Task: estimate the HSE06+D3(BJ) result for C<sub>18</sub>H<sub>16</sub>N<sub>4</sub>O<sub>2</sub> (P-1, #2) (pressurized to 4 GPa).
Answer: m<sub>e</sub>* 4.34 m0